1. HfZrO4 (HZO) [No. 7], (Ta_Hf–N_O) defect complex, polar orthorhombic phase, Hf and Zr in alternate (001) planes, charge +1, spin 1/2, on the O site with 2 Hf and 1 Zr at a mean 2.11 Å, about C1 symmetry: DD-PBE0 on HSE06 geometries (remark: this charge is never the stable one) sum of Hf atomic spin populations 0.00 electrons, sum of N atomic spin populations 0.82 electrons, sum of O atomic spin populations 0.20 electrons, sum of Ta atomic spin populations -0.01 electrons, sum of Zr atomic spin populations -0.01 electrons
2. gaseous Te(NH2)(NHtBu), name: amido(tert-butylamido)tellurium: CCSD(T)//ωB97X-D3(BJ) (remark: not checked against measurements) vertical IP 8.02 eV, EA (adiabatic) 0.28 eV, anion vertical detachment energy 1.41 eV
3. amorphous Si4O5N2 network, reaction Si-O + HCl → Si-Cl + H-O of one molecule with one Si-O bond, at one 1.63 Å bond picked for a low transition state, with the attacked Si bonded to 3 O and 1 N, and the leaving O to 2 Si at an angle of 131° to the bond: PBE0-D3(BJ) on r2SCAN+rVV10 geometries (remark: a learned potential made the glass; the attacked bond doesn't fully break) computed transition-state band gap at Γ 5.87 eV, computed zone-center band gap of the reacted supercell 5.86 eV
4. H_i defect in amorphous In-Ga-Zn oxide, cation ratio In:Ga:Zn = 1:4:1, 174-atom sample no. 7, Fermi level at the conduction band minimum, against ½H2: DD-PBE0 (remark: a learned potential made the glass; not checked against measurements) minimum formation energy among the sites for charge +1 -0.26 eV
5. W(110) with no preadsorbed species, band of the antisymmetric deformation of CH3 bonded to Si (2 modes per cell) at the reacting site after the step SiMe3(NMe2) → SiMe3* + NMe2*, 1.1 nm² cell: rev-vdW-DF2 (remark: not checked against measurements; the product may have lower forms) IR band intensity per simulation cell (electric field along the surface normal) 0.2 km/mol
6. the gas-phase protolysis PtClF(CO)2 + HF → PtF2(CO)2 + HCl: transition-state theory with Eckart tunneling on r2SCAN-D4//ωB97X-D3(BJ) (remark: the same calculation in ωB97M-V missed its lab check on rates) log₁₀[k_∞(100 °C)/(cm³ molec⁻¹ s⁻¹)] -22.7, log₁₀[k_∞(200 °C)/(cm³ molec⁻¹ s⁻¹)] -20.7, log₁₀[k_∞(300 °C)/(cm³ molec⁻¹ s⁻¹)] -19.4, log₁₀[k_∞(400 °C)/(cm³ molec⁻¹ s⁻¹)] -18.5
7. borophosphosilicate glass (Si28B6P4O75, B:P:Si = 3:2:14), reaction Si-O + HCl → Si-Cl + H-O of one molecule with one Si-O bond, at one 1.61 Å bond picked as typical, with the attacked Si bonded to 4 O, and the leaving O to 2 Si at an angle of 150° to the bond, at the transition state: r2SCAN+rVV10 (remark: the glass is a bond-switching model) ν_imag (rest of the glass frozen) 38 cm-1, interatomic distance from the attacked Si center to the leaving-group O 1.82 Å, internuclear distance r between the attacked silicon and the chlorine of the attacking molecule 2.42 Å, Cl(molecule)–H(transferred) distance 1.86 Å, distance between the leaving O and the transferred H 1.03 Å
8. cubic ScAl [No. 221], freestanding (110) thin film (t = 1.91 nm), 8 atomic layers, 300 K, current along [1-10]: PBEsol on rescaled r2SCAN geometries (remark: not checked against measurements) Sharvin conductance per width G_Sh/W at a Fermi-level offset of -0.2 eV 8.73 G₀/nm, Sharvin conductance per width G_Sh/W at a Fermi-level offset of -0.1 eV 9.20 G₀/nm, Sharvin conductance per width G_Sh/W at a Fermi-level offset of +0.1 eV 9.15 G₀/nm, Sharvin conductance per width G_Sh/W at a Fermi-level offset of +0.2 eV 10.3 G₀/nm
9. one H atom on free-standing monolayer 1H-WSe2 with a double Se vacancy spanning both faces at minimum separation: HSE06-D3(BJ) on r2SCAN+rVV10 geometries (remark: barely checked against measurements) BE at the most stable site (vs. gas-phase atom, positive if bound) 2.60 eV, deepest-site energy referenced to half the gas-phase H2 energy, negative if favorable -0.34 eV
10. W adatom on Ag(100): transition-state theory on PBEsol with r2SCAN+rVV10's prefactor (remark: the same calculation in r2SCAN+rVV10 missed its lab check on barriers) per-path rate constant for hopping in the lowest-barrier direction at 25 °C 0.061 s⁻¹, per-path rate constant for hopping in the lowest-barrier direction at 100 °C 33 s⁻¹, per-path rate constant for hopping in the lowest-barrier direction at 250 °C 42000 s⁻¹, per-path rate constant for hopping in the lowest-barrier direction at 400 °C 2.2e+06 s⁻¹
11. bare Ti(0001), ordered monolayer of the thiol C12H26S (R-SH → RS* + ½ H2, R = dodecyl): rev-vdW-DF2 (remark: this kind of calculation missed its lab check; r2SCAN+rVV10's magnetism here may be an artefact; at one density or more, without spin, though the layer may be magnetic) SAM packing density with the lowest energy per adsorbate (3.85 vs 4.49 vs 5.39) 3.85 molecules/nm²
12. diamond cubic Si [Fd-3m], Sb on Si's site next to interstitial N, in its lowest form at each charge: DD-r2SCAN V_rel (q = +2, E_F = VBM) 18.7 Å3, trace of the relaxation volume tensor for q = +2, E_F at the CBM 13.3 Å3, minimum dE_f/dε over defect orientations for biaxial tensile strain in the (001) plane, q = +2, E_F at the VBM -230 meV/%, largest (most positive) strain derivative of the formation energy among defect orientations, (001) biaxial tension, charge state +2, Fermi level at the valence band maximum 20 meV/%, dE_f/dε for uniaxial stress ∥ [110] (ε > 0 in tension, q = +2, E_F = E_VBM, min. over orientations) -117 meV/%, upper limit over orientations of the formation energy vs. tensile strain slope, uniaxial stress along [110], charge +2, Fermi energy at the valence band edge 79 meV/%
13. amorphous indium zinc oxide with an atomic In:Zn ratio of 5:1, In atom (neighbours O at 2.08, 2.23, 2.24, 2.28 and 2.38 Å; H at 1.76 Å; nearest metal In at 3.06 Å; 1.76 Å from the defect) at interstitial H (charge -1; as H on metal; nearest metals In at 1.8 Å, In at 1.9 Å, In at 2.1 Å, Zn at 3.1 Å and In at 3.4 Å): LAK on r2SCAN geometries (remark: such values missed their lab check, which had only other elements; a learned potential made the glass; the structure isn't a minimum in HSE06; usually not the lowest form at this charge) ¹¹⁵In NQCC (C_Q) -332 MHz, electric-field-gradient (EFG) asymmetry η 0.27
14. the reaction chd* → cyclo[CH2CHCHCHCHCH]* + H* on Si/Ti-terminated Ti5Si3(0001), chd: 1,3-cyclohexadiene: r2SCAN+rVV10//rev-vdW-DF2 (remark: the same calculation in rev-vdW-DF2 missed its lab check; run without spin, with rev-vdW-DF2's change with spin added; the program warned about an electronic state) transition-state energy relative to the adsorbed reactant 0.79 eV, saddle-point energy with respect to the gaseous reactant -1.89 eV
15. 4H-silicon carbide [No. 186], (F_i–Cl_C) defect complex, on the hexagonal site of C, net spin 1 μB at charge +1 and 0 μB at charge 0: DFT (r2SCAN) (remark: depends on the cell's size; such values missed their lab check) E_rel (q = +1, from the q = 0 geometry) 0.36 eV, Huang–Rhys factor in charge state +1, starting from the geometry of charge state 0 6.0, effective phonon energy ħΩ in charge state +1, along the +1/0 configuration coordinate 52 meV, E_rel (q = 0, from the q = +1 geometry) 0.24 eV, Huang–Rhys factor in charge state 0, starting from the geometry of charge state +1 4.0, effective phonon energy ħΩ in charge state 0, along the +1/0 configuration coordinate 48 meV
16. amorphous indium gallium zinc oxide with an atomic ratio of In:Ga:Zn = 3:2:1, O atom (bonded to 2 In and 1 Ga; to 2 In, 1 Ga and 1 Zn without the defect; 2.59 Å from the defect) at an O vacancy holding one H (charge -1; as H on metal; the missing O was bonded to 1 In, 1 Ga and 1 Zn; nearest metals In at 1.7 Å, Ga at 1.8 Å, Ga at 2.7 Å, Ga at 3.1 Å and In at 3.7 Å): DFT (r2SCAN) (remark: not checked against measurements; a learned potential made the glass; metals trap two of the electrons, and in HSE06 such forms are almost never as stable as charge +1; includes a lasting rearrangement of the glass; without the cell's charged background, about 0.2 eV higher per unit of positive charge; with the core hole its sign may differ) initial-state ΔBE(O 1s) vs. the O mean in the defect-free film -0.37 eV, initial-state contribution to the O 1s binding energy shift, referenced to the same atom with no defect present -0.40 eV
17. the aqueous cleavage of the Ga-O bond of Ga(OH)2(H2O)-OGa(OH)2(H2O) (a cluster model of Ga2O3) by oxalic acid, 3 further explicit waters, etchant at 1 mol/L, a path on which the metal first binds the new group: r2SCAN-D4/SMD//B3LYP-D4 (remark: this method missed its lab check; includes the metal's uptake of water; the metal may hold too few waters; forms with a further bridge, which can be much lower, were left out) G_rel of the reactant complex (RC) at 25 °C, with the infinitely separated reactants set to zero -38.1 kJ mol⁻¹, free energy of the Ga–O bond-forming transition state TS1 relative to the isolated reactants at 25 °C -30.0 kJ mol⁻¹, free energy of intermediate 1 (bond not yet cleaved, new ligand other than water bound to the metal) at 25 °C with respect to the separated reactants -54.8 kJ mol⁻¹, product-complex free energy at 25 °C, referenced to the free reactants -79.3 kJ mol⁻¹
18. (CH3)2NNH2* dissociating to CH3N(CH2)NH2* + H* on Ru(0001) at 3.1 Me-amd/nm², 1.59 nm² cell, Me-amd: N,N'-dimethylacetamidinate: harmonic transition-state theory on rev-vdW-DF2 (remark: this method missed its lab check on clean surfaces' barriers; may be too fast, as any rise to the separated fragments isn't counted) log10 of the rate constant of the forward reaction in s⁻¹ at 200 °C 8.0, log10 of the rate constant of the forward reaction in s⁻¹ at 300 °C 8.8, log10 of the rate constant of the forward reaction in s⁻¹ at 400 °C 9.3
19. intact N2 molecule in the interstitial space of amorphous In–Ga–Zn oxide (In/Ga/Zn = 2/1/3), mean over sites beside voids: HISS + transition-state theory with r2SCAN prefactors (remark: a learned potential made the glass; not checked against measurements; a lower hop is often missed; one hop doesn't show how mobile it is) log10 rate of the lowest-barrier N2 diffusion hop, in s⁻¹, charge state 0, T = 100 °C -11.2, log10 rate of the lowest-barrier N2 diffusion hop, in s⁻¹, charge state 0, T = 250 °C -4.3, log10 rate of the lowest-barrier N2 diffusion hop, in s⁻¹, charge state 0, T = 400 °C -0.6
20. amorphous form of Ga2O3, O atom (bonded to 3 Ga; 3.21 Å from the defect) at an O vacancy (charge +2; the missing O was bonded to 3 Ga; nearest metals Ga at 2.1 Å, Ga at 2.2 Å, Ga at 3.0 Å, Ga at 3.1 Å and Ga at 3.3 Å): DFT (r2SCAN) (remark: not checked against measurements; a learned potential made the glass; without the cell's charged background, about 0.2 eV higher per unit of positive charge; with the core hole its sign may differ) initial-state ΔBE(O 1s) vs. the O mean in the defect-free film 0.76 eV, initial-state contribution to the O 1s binding energy shift, referenced to the same atom with no defect present 0.36 eV
21. baddeleyite (zirconia), (Ca_Zr–C_O) defect complex, charge -2, on the O site with 3 Zr at 2.05 to 2.16 Å: DFT (r2SCAN) (remark: such values missed their lab check, which had only other elements) initial-state Zr 3d BE shift vs. pristine bulk (one atom at 2.3 Å from the defect center, lower-valued of 2 distinct environments there) -0.94 eV, initial-state Zr 3d core-level shift (CLS, binding-energy scale) from pristine bulk for one atom in the shell 2.3 Å from the defect center, higher in value of the shell's 2 site classes -0.73 eV, initial-state ΔBE(Zr 3d) vs. defect-free crystal (single atom at r = 3.7 Å from defect center) -0.58 eV
22. the aqueous oxidation of the Ge-Ge bond of GeH2(GeH3)-GeH3 (a cluster model of germanium) by H2O2, no further explicit waters, etchant at 1 mol/L, one-step oxidation: PBE0-D3(BJ)/SMD//B3LYP-D4 (remark: this method missed its lab check; a closed shell was kept, though an open one is lower; B3LYP-D4 and ωB97M-V disagree, so the saddle may be misplaced; ωB97M-V's barriers for Ge and SiGe are far above those from measured etch rates) overall free-energy barrier ΔG‡ (25 °C, largest climb from the reactants or any earlier minimum) 158.0 kJ mol⁻¹, log10 of the per-bond transition state theory rate in s⁻¹ at 25 °C in 1 M etchant -14.9
23. zircon-type hafnium silicate, (Si_Hf–Si_Hf) defect complex, charge -1, spin 1/2, about C1 symmetry, nucleus: Si with 4 O at 1.60 to 1.68 Å, part of the defect, 2.89 Å from the atom with the most spin: r2SCAN on HSE06 geometries (remark: this charge is never the stable one) integrated spin magnetization in the atom's Voronoi volume 0.032 electrons
24. Rh in place of one Zr atom 4.3 Å below the Si-terminated ZrSi2(021) surface, axes c < a < b: rev-vdW-DF2 height of the rhodium atom over the uppermost atoms of the pristine surface -4.56 Å, Rh offset from the lattice site 0.57 Å, d_min(Rh–Si) 2.45 Å, atoms-in-molecules (AIM) charge of rhodium -0.78 e, greatest distance moved by a host atom 0.23 Å
25. alpha-Al2O3 [R-3c], C on Al's site next to Mg on Al's site, charge -1, C1 symmetry: RPBE at r2SCAN's lattice mean C–O distance (defect C to 3 O neighbours) 1.405 Å
26. amorphous InGaZnO4 of low density (5.24 g/cm³), Zn atom (bonded to 5 O; 3.44 Å from the defect) at an O vacancy (charge +2; the missing O was bonded to 1 In and 2 Ga; nearest metals Ga at 2.0 Å, In at 2.6 Å, Zn at 2.8 Å, Ga at 2.8 Å and Ga at 3.2 Å): DFT (r2SCAN) (remark: such values missed their lab check; a learned potential made the glass; includes a lasting rearrangement of the glass) ⁶⁷Zn quadrupole coupling C_Q (eQV_zz/h) -13.7 MHz, electric-field-gradient (EFG) asymmetry η 0.78
27. cubic rocksalt (B1) AlN with lithium and silicon substituting 12.5% and 25% of the cations, respectively, stress-free, one quasi-random Al30Si12Li6N48 cell: HSE06 on r2SCAN+rVV10 geometries (remark: this method missed its lab check) computed energy gap (counting any defect levels) 4.4 eV
28. bare Si0.5Ge0.5(100), with buckled dimers (p(2×2)), etch step NF3(g) → F (on 1 Si) + NF2 (on 1 Ge) (NF3 breaking its N-F bond), 1.22 nm² cell: HSE06-D3(BJ)//r2SCAN+rVV10 (remark: its k-points omit Γ, so the gap may be too wide; one random arrangement of the alloy) computed pre-reaction bandgap of the thin slab with surface states 0.92 eV, slab HOMO energy vs. vacuum before the reaction step -5.42 eV, E_LUMO (slab, before reaction, vs. vacuum) -4.51 eV, computed electronic gap of the thin slab model at the TS geometry, counting surface states 0.94 eV, computed thin-slab band gap including surface states with the products adsorbed 0.80 eV
29. amorphous indium gallium oxide with an atomic In:Ga ratio of 1:5, O atom (bonded to 3 Ga; 2.76 Å from the defect) at an O vacancy (charge 0; the missing O was bonded to 4 Ga; nearest metals Ga at 1.5 Å, Ga at 2.0 Å, Ga at 2.3 Å, Ga at 2.4 Å and Ga at 3.3 Å): LAK on r2SCAN geometries (remark: such values missed their lab check; a learned potential made the glass; the sign means little, as η is near 1) ¹⁷O quadrupolar coupling constant C_Q 4.21 MHz
30. a free-standing (011) film of 8 cation layers cut from polar orthorhombic (Pca21) HfO2, polar axis c, with 1 × (F⁻ added on the positive face and O replaced by F on the negative face) per 37 Å² cell: LDA on r2SCAN+rVV10 geometries (remark: not checked against measurements; the bare film is only metastable) reaction energy ΔE_r of the bare film with HF, releasing H2O, per pair of charges placed on the faces (negative if exothermic) -3.895 eV
31. excess Ba atom in non-crystalline Si2N2O, mean over cells' lowest sites: PBEsol on r2SCAN geometries (remark: not checked against measurements; a learned potential made the glass; the guest binds to a flaw of the glass in some cells; a charge between them is left out, as it didn't stay on the guest) (+2/0) transition level above the valence band 1.41 eV
32. alpha-quartz silica [No. 154], (Cu_i–Ge_Si) defect complex, charge +2, spin 1/2, about C1 symmetry, nucleus: Si with 4 O at 1.57 to 1.69 Å, 2.75 Å from the atom with the most spin: r2SCAN on HSE06 geometries integrated spin magnetization in the atom's Voronoi volume -0.001 electrons